Computed values

* MoP (P-6m2), (11-20) surface, 8.1 Å film: PW91 (remark: doubtful: it includes the strain energy of another functional's geometry) surface formation energy 2.39 J/m^2
* alpha-cristobalite GeO2 (P41212), (001) surface, 5.4 Å film: PET-MAD-S 1.6 (machine-learned potential) surface formation energy 1.69 J/m^2
* orthorhombic PdSn4 (0 0 1) surface (Ccce, No. 68), slab thickness = 9.6 Å: PET-OMAD-S (machine-learned potential) surface formation energy 0.76 J/m^2
* B2 PdAl (1 1 0) surface (Pm-3m, No. 221), slab thickness = 6.5 Å: PBE surface formation energy 1.20 J/m^2